[LDA] GaB4P4Sb (Imm2): density of states N(E) averaged over approximately E_F ± 0.2 eV = 0.037 states/eV per atom
[LDA] Al3NbW2Ag2 (Pmm2), at 3 GPa: density of states N(E) averaged over approximately E_F ± 0.2 eV = 0.459 states/eV per atom
[MGGAC] CrPt6Cu (Fm-3m), at 2 GPa: density of states N(E) averaged over approximately E_F ± 0.2 eV = 1.082 states/eV per atom, spin polarization near E_F = 12.17 %, maximum local spin moment = 3.341 μ_B
[r2SCAN] IrB2 (Pmmn), at 20 GPa: density of states N(E) averaged over approximately E_F ± 0.2 eV = 0.247 states/eV per atom